Calculated properties

amorphous indium gallium zinc oxide with an atomic ratio of In:Ga:Zn = 5:1:3, Zn atom (bonded to 4 O; 3.31 Å from the defect) at an O vacancy holding one H (charge -1; as H on metal; the missing O was bonded to 4 In; nearest metals In at 1.7 Å, In at 1.8 Å, In at 2.2 Å, In at 2.4 Å and Zn at 3.2 Å); r²SCAN (remark: not checked against measurements; a learned potential made the glass; it may ionize in a larger cell; metals trap two of the electrons, and in HSE06 such forms are almost never as stable as charge +1; without the cell's charged background, about 0.2 eV higher per unit of positive charge; with the core hole its sign may differ); Zn 1s BE shift (initial state only) vs. mean Zn BE of the defect-free film -0.07 eV; initial-state zinc 1s core-electron binding energy minus that of the same atom without the defect 0.06 eV
H interstitial in an amorphous In-Sn mixed oxide (In:Sn = 9:1 by moles of metal), simulation cell of 153 atoms, sample ID 1; HSE (remark: a learned potential made the glass; the activation energy is too high, to judge by measurements on In-Ga-Zn oxides); long-range diffusion barrier relative to the most stable site, q = +1 1.44 eV
P-stacked heterobilayer of GaSe-structured AlSe over ZrS2 with the AbC AbbA stacking sequence, registry given bottom first, anions in caps, strained to a shared lattice constant a; DFT-LDA (remark: not checked against measurements); perpendicular distance between facing atomic planes of neighbouring layers 2.912 angstrom; electrostatic potential of the top vacuum region relative to the bottom one 166.4 mV; interlayer shear frequency ω_S in the rigid-layer model 19.8 cm-1; wavenumber of the rigid-layer breathing mode 37.9 cm-1
zincite (ZnO), Zn vacancy next to an O vacancy (V_Zn–V_O), total magnetic moment 1 μB for q = +1 and 0 μB for q = 0; r²SCAN (remark: one charge would lose its carrier to a band; such values missed their lab check); Franck–Condon shift d_FC in charge state +1, from the geometry of charge state 0 0.26 eV; Huang–Rhys factor in charge state +1, starting from the geometry of charge state 0 5.1; effective mode energy in charge state +1, one-dimensional +1/0 configuration coordinate 23 meV; Franck–Condon shift d_FC in charge state 0, from the geometry of charge state +1 0.28 eV; Huang–Rhys factor in charge state 0, starting from the geometry of charge state +1 5.6; effective mode energy in charge state 0, one-dimensional +1/0 configuration coordinate 27 meV
wurtzite AlN (P63mc), Zr on Al's site next to Zr on Al's site, charge -1, spin 1/2, about Cs symmetry, nucleus: Zr with 5 N at 2.10 to 2.79 Å, part of the defect, 2.79 Å from the atom with the most spin; HSE (remark: hardly checked against measurements for such a metal; much of the isotropic part may be the PAW potential's error; the isotropic part is numerically unsure by about 3 MHz; the orbital term is left out, and may be large; the isotropic part lacks core polarization); smallest-magnitude principal value of the ⁹¹Zr hyperfine tensor -6.05 MHz; intermediate-magnitude principal value of the ⁹¹Zr hyperfine tensor 6.94 MHz; ⁹¹Zr principal hyperfine coupling constant of largest magnitude -42.0 MHz
gaseous Co(NH2)(iPr-amd)⁻, triplet, anion of: amido(N,N'-diisopropylacetamidinato)cobalt; ωB97X-D3(BJ); shortest center-to-ligand Co-N distance 1.884 angstrom; center-to-ligand d_max(Co–N) 2.647 angstrom; smallest N–Co–N valence angle 56 deg; maximum bond angle θ(N-Co-N) 177 deg
the reaction O2* → 2 O* on Ir(111) precovered with 2.5 Me-amd per nm², 1.61 nm² cell, Me-amd: N,N'-dimethylacetamidinate; harmonic transition-state theory on rev-vdW-DF2 (remark: this method missed its lab check on clean surfaces' barriers; an adsorbed state may be short-lived); log10 of the forward rate coefficient in s⁻¹ at 200 °C 12.6; log10 of the forward rate coefficient in s⁻¹ at 300 °C 12.7; log10 of the forward rate coefficient in s⁻¹ at 400 °C 12.7
amorphous indium gallium zinc oxide with an atomic ratio of In:Ga:Zn = 2:1:1, O atom (bonded to 2 In and 1 Zn; to 3 In and 1 Zn without the defect; 2.56 Å from the defect) at interstitial H (charge +1; as a hydroxyl; nearest metals Zn at 2.6 Å, In at 2.7 Å, In at 3.0 Å, In at 3.0 Å and In at 3.0 Å); HSE06 on r2SCAN geometries (remark: such values missed their lab check; a learned potential made the glass; includes a lasting rearrangement of the glass); ¹⁷O NMR quadrupolar coupling parameter C_Q -3.82 MHz